Calculated properties

When the reaction HfCl4 → HfCl3* + Cl* at a full inhibitor layer of 1-hexyne (bound by BuCCH → C6H9* + ½ H2; 5.4 per nm²), less one molecule per cell, on bare (110) face of tungsten (cell footprint 1.48 nm²) is calculated with optB88-vdW//r²SCAN+rVV10 (remark: not checked against measurements; from a constrained structure, not a true saddle; the top may be a constrained point on the way into the layer), the E$_{TS}$ relative to the separated reactants is 0.84 eV and the change in transition-state energy due to the inhibitor (inhibited − uninhibited, most favorable site on each) is 3.28 eV.
We ran binary-encounter-Bethe (BEB) theory on Hartree-Fock orbitals with an ωB97M-V threshold on gaseous GeH2I2 (name: diiodogermane) (remark: not checked against measurements) and found that its total electron ionization cross section at 10 eV is 0.120 Å², its total electron ionization cross section at 12 eV is 1.42 Å², its total electron ionization cross section at 15 eV is 4.13 Å², its total electron ionization cross section at 20 eV is 7.93 Å², its total electron ionization cross section at 30 eV is 12.2 Å² and its total electron ionization cross section at 50 eV is 14.4 Å².
We ran GGA-PBEsol on Al$_2$O$_3$ in R-3c, #167 (corundum structure, uniaxial strain perpendicular to (10-10), in-plane lattice parameters fixed) and found that its tensile stress (true) at 1.2% extension is 5.40 GPa, its tensile stress (true) at 3% extension is 12.8 GPa, its tensile stress (true) at 6% extension is 23.1 GPa, its tensile stress (true) at 9% extension is 31.2 GPa, its tensile stress (true) at 12% extension is 35.9 GPa and its tensile stress (true) at 13.8% extension is 36.8 GPa.
When an O atom (bonded to 3 In; 3.65 Å from the defect) at interstitial H (charge -1; as a hydroxyl; nearest metals In at 2.6 Å, In at 2.7 Å, In at 2.8 Å, In at 2.9 Å and In at 2.9 Å) in a-InZnO (In:Zn = 5:1) is calculated with LAK on r²SCAN geometries (remark: such values missed their lab check; a learned potential made the glass; it may ionize in a larger cell; metals trap two of the electrons, and in HSE06 such forms are almost never as stable as charge +1; includes a lasting rearrangement of the glass), the ¹⁷O C_Q is 5.64 MHz.